Simulation summary

compound; space group; case; method; highest phonon energy [meV]
Bi2SbTe; R-3m, no. 166; -; PBEsol + SOC; 14
HfTe4; P4/mcc, no. 124; -; r2SCAN; 21
zinc-blende BeTe; -; holes; PBEsol on HSE06 bands + SOC; 66
Sc2Ga2Te; R-3m, no. 166; -; PBEsol + SOC; 34